Within r2SCANh, HfTi12Sn3O32 (C2) is found to have a magnetic moment of 0.00 μB per atom.
Sr3Ta4O12 (Im-3) was studied in r²SCAN, where its magnetic moment equals 0.00 μB per atom.
Cd(C6H4N5)2·2H2O (P2_1/c) was studied in r2SCAN+rVV10, where its magnetic moment equals 0.00 μB per atom.
Within r²SCAN, Y24Al7RuO48 (Cm) (remark: the magnetic order is undecided) is found to have a magnetic moment of 0.06 μB per atom.